Simulation summary

When BaAgAu2Si (P4/mmm) is calculated with DFT-r2SCAN, the interband ε2 (3 eV) is 8.7 and the interband ε2 (5 eV) is 4.8.
When Sc6Ni5Pd (Cmmm) is calculated with DFT-r2SCAN, the interband ε2 (0.5 eV) is 9.9, the interband ε2 (0.75 eV) is 16, the interband ε2 (1 eV) is 14, the interband ε2 (1.25 eV) is 7.8, the interband ε2 (1.5 eV) is 6.7 and the interband ε2 (2 eV) is 6.5.
When TbMnSi (Pnma) is calculated with DFT-r2SCAN, the interband ε2 (0.5 eV) is 40, the interband ε2 (0.75 eV) is 26, the interband ε2 (1 eV) is 23, the interband ε2 (1.25 eV) is 25, the interband ε2 (1.5 eV) is 24 and the interband ε2 (2 eV) is 14.
We ran DFT-r2SCAN on BaPdIn3 (I4mm) and found that its interband ε2 (3 eV) is 9.5 and its interband ε2 (5 eV) is 5.2.
When Ba3In8Bi3 (Immm) is calculated with r2SCAN+rVV10, the interband ε2 (0.5 eV) is 77, the interband ε2 (0.75 eV) is 59, the interband ε2 (1 eV) is 46, the interband ε2 (1.25 eV) is 39, the interband ε2 (1.5 eV) is 34 and the interband ε2 (2 eV) is 20.
When ZrCo2Pt (P4/mmm) is calculated with DFT-r2SCAN, the interband ε2 (3 eV) is 25 and the interband ε2 (5 eV) is 9.0.
When Sc8Ge3AsTe4 (R-3m) is calculated with DFT-r2SCAN, the interband ε2 (3 eV) is 12 and the interband ε2 (5 eV) is 8.1.
We ran DFT-r2SCAN on CrMnFe2 (P4mm) and found that its interband ε2 (0.5 eV) is 59, its interband ε2 (0.75 eV) is 49, its interband ε2 (1 eV) is 44, its interband ε2 (1.25 eV) is 38, its interband ε2 (1.5 eV) is 35 and its interband ε2 (2 eV) is 25.
We ran DFT-r2SCAN on Sr2PdAuGa4 (Amm2) and found that its interband ε2 (3 eV) is 11 and its interband ε2 (5 eV) is 4.4.
We ran DFT-r2SCAN on Nb2NiZn (P4/mmm) and found that its interband ε2 (3 eV) is 20 and its interband ε2 (5 eV) is 9.6.
When ScHf (Pmmn) is calculated with DFT-r2SCAN, the interband ε2 (0.5 eV) is 37, the interband ε2 (0.75 eV) is 32, the interband ε2 (1 eV) is 28, the interband ε2 (1.25 eV) is 25, the interband ε2 (1.5 eV) is 20 and the interband ε2 (2 eV) is 20.
When Ca3PtN (Pnma) is calculated with DFT-r2SCAN, the interband ε2 (3 eV) is 11 and the interband ε2 (5 eV) is 2.9.
When Y4AlGe3 (Pmm2) is calculated with DFT-r2SCAN, the interband ε2 (0.5 eV) is 28, the interband ε2 (0.75 eV) is 22, the interband ε2 (1 eV) is 21, the interband ε2 (1.25 eV) is 14, the interband ε2 (1.5 eV) is 11 and the interband ε2 (2 eV) is 12.
We ran DFT-r2SCAN on SrIr3Si2 (P6/mmm) and found that its interband ε2 (0.5 eV) is 41, its interband ε2 (0.75 eV) is 22, its interband ε2 (1 eV) is 26, its interband ε2 (1.25 eV) is 20, its interband ε2 (1.5 eV) is 13 and its interband ε2 (2 eV) is 9.6.
We ran DFT-r2SCAN on MgHfIrPd (F-43m) and found that its interband ε2 (0.5 eV) is 48, its interband ε2 (0.75 eV) is 48, its interband ε2 (1 eV) is 37, its interband ε2 (1.25 eV) is 26, its interband ε2 (1.5 eV) is 12 and its interband ε2 (2 eV) is 7.6.
We ran DFT-r2SCAN on Zr6Ti12O (R-3m) and found that its interband ε2 (3 eV) is 17 and its interband ε2 (5 eV) is 7.0.
We ran r2SCAN+U on Ba3Ti2O6 (I4/mmm) and found that its interband ε2 (0.5 eV) is 5.3, its interband ε2 (0.75 eV) is 3.5, its interband ε2 (1 eV) is 3.6, its interband ε2 (1.25 eV) is 2.7, its interband ε2 (1.5 eV) is 1.9 and its interband ε2 (2 eV) is 2.4.
When Co3Pt (Pmmn) is calculated with DFT-r2SCAN, the interband ε2 (0.5 eV) is 83, the interband ε2 (0.75 eV) is 45, the interband ε2 (1 eV) is 33, the interband ε2 (1.25 eV) is 37, the interband ε2 (1.5 eV) is 43 and the interband ε2 (2 eV) is 38.
We ran DFT-r2SCAN on Pd3As2 (Ibam) and found that its interband ε2 (0.5 eV) is 67, its interband ε2 (0.75 eV) is 54, its interband ε2 (1 eV) is 41, its interband ε2 (1.25 eV) is 34, its interband ε2 (1.5 eV) is 27 and its interband ε2 (2 eV) is 22.
We ran DFT-r2SCAN on LaCuAl (Pnma) and found that its interband ε2 (0.5 eV) is 70, its interband ε2 (0.75 eV) is 40, its interband ε2 (1 eV) is 30, its interband ε2 (1.25 eV) is 26, its interband ε2 (1.5 eV) is 25 and its interband ε2 (2 eV) is 23.
When Hf2MoRu (P4/mmm) is calculated with DFT-r2SCAN, the interband ε2 (3 eV) is 18 and the interband ε2 (5 eV) is 11.
We ran DFT-r2SCAN on CaIr2In5 (Immm) and found that its interband ε2 (3 eV) is 9.7 and its interband ε2 (5 eV) is 6.8.
We ran DFT-r2SCAN on Ba2MgAg2 (P4/mbm) and found that its interband ε2 (0.5 eV) is 71, its interband ε2 (0.75 eV) is 43, its interband ε2 (1 eV) is 23, its interband ε2 (1.25 eV) is 21, its interband ε2 (1.5 eV) is 17 and its interband ε2 (2 eV) is 7.5.
When VW (Pm-3m) is calculated with DFT-r2SCAN, the interband ε2 (3 eV) is 20 and the interband ε2 (5 eV) is 26.
We ran DFT-r2SCAN on Nb6CuGa (Pm-3) and found that its interband ε2 (0.5 eV) is 139, its interband ε2 (0.75 eV) is 62, its interband ε2 (1 eV) is 49, its interband ε2 (1.25 eV) is 37, its interband ε2 (1.5 eV) is 38 and its interband ε2 (2 eV) is 27.
When BaRuAl3 (Pm-3m) is calculated with DFT-r2SCAN, the interband ε2 (3 eV) is 15 and the interband ε2 (5 eV) is 10.
When La2AgIn2 (C2/m) is calculated with DFT-r2SCAN, the interband ε2 (3 eV) is 8.2 and the interband ε2 (5 eV) is 7.3.
When V2CrAl (P4/mmm) is calculated with DFT-r2SCAN, the interband ε2 (0.5 eV) is 36, the interband ε2 (0.75 eV) is 24, the interband ε2 (1 eV) is 22, the interband ε2 (1.25 eV) is 21, the interband ε2 (1.5 eV) is 20 and the interband ε2 (2 eV) is 36.
When CaCuSn2 (Cmcm) is calculated with DFT-r2SCAN, the interband ε2 (3 eV) is 17 and the interband ε2 (5 eV) is 6.1.
When PdAsTe4 (P2/m) is calculated with r2SCAN+rVV10, the interband ε2 (0.5 eV) is 50, the interband ε2 (0.75 eV) is 45, the interband ε2 (1 eV) is 32, the interband ε2 (1.25 eV) is 30, the interband ε2 (1.5 eV) is 30 and the interband ε2 (2 eV) is 24.
We ran DFT-r2SCAN on Sc2Pd3In2 (R-3m) and found that its interband ε2 (0.5 eV) is 53, its interband ε2 (0.75 eV) is 40, its interband ε2 (1 eV) is 34, its interband ε2 (1.25 eV) is 26, its interband ε2 (1.5 eV) is 22 and its interband ε2 (2 eV) is 17.
When Y8ZnSe4S3 (R-3m) is calculated with DFT-r2SCAN, the interband ε2 (0.5 eV) is 53, the interband ε2 (0.75 eV) is 37, the interband ε2 (1 eV) is 22, the interband ε2 (1.25 eV) is 15, the interband ε2 (1.5 eV) is 10 and the interband ε2 (2 eV) is 6.5.